aqueous [Y(C6H4O2)(OH)(H2O)5] complex, dodecahedral, singlet, ligand bound by 2 phenolic O; ligand, in any protonation state: catecholate by B3LYP-D4/C-PCM with 12 explicit outer waters => average Y–O_phenol distance 2.345 Å, mean Y–O(hydroxo) distance 2.286 Å, average Y–OH₂ bond length 2.487 Å, H-bond count with outer waters (solute as donor) 10, number of HOH···solute hydrogen bonds from the outer waters 8